[r²SCAN with HSE06 band edges] tetragonal ordered Cu2Cd0.5Zn0.5SnS4 (space group P-42m), Li_Cd: (0/1-) acceptor level above the valence band = 0.06 eV, (0/1-) acceptor level below the conduction band = 1.07 eV
[r²SCAN with HSE06 band edges] β-LiAsSe2, H_i: (1+/1-) transition level above the valence band = 0.92 eV, (1+/1-) transition level below the conduction band = 0.37 eV
[DFT-HSE06] rhombohedral HgIn4As4Se (space group R3m), La_Hg: (1+/0) donor level above the valence band = 0.30 eV, (1+/0) donor level below the conduction band = 0.00 eV
[DFT-HSE06] monoclinic Cs2Ba3Cu2Sb2S10 (space group C2/m), H_i: (1+/1-) transition level above the valence band = 1.01 eV, (1+/1-) transition level below the conduction band = 1.40 eV